With HSE06+D3(BJ), we obtain for Ta₂W₂S₇Se (P3m1, no. 156) a calculated E_gap of 0.00 eV.

Calculations on MnSeF (P3m1) with r2SCAN yield a calculated E_gap of 0.00 eV.